First-principles data

At the r2SCAN, with independent particles level, BiIn₂O₅ (C2/c) shows an extinction coefficient κ of the film at a wavelength of 193 nm of 1.00, a n (film, λ = 193 nm) of 2.15 and a film thickness required to reach an optical density of 3 at 193 nm of 105 nm.

At the r²SCAN level, Y₂Rh₃Ga₉ (Cmcm) shows a mean atomic volume of 16 Å^3/atom.

At the optB86b-vdW level, FeB-type YPt (Pnma) shows a ρ of 10.83 g cm⁻³ and an electronic DOS g(EF) of 0.58 per eV per atom.

At the r²SCAN level, MnCr₂Se₄ (C2/m) shows a ρ of 5.50 g cm⁻³, a decomposition energy (negative if stable) of 27 meV atom⁻¹ and a cohesive energy per atom of 3.77 eV atom⁻¹.